DFT results

PbSn5Se6 (space group C2/m, no. 12) was studied in r2SCAN, where its mean distance from the Se site to its 6 nearest neighbours equals 3.024 Å.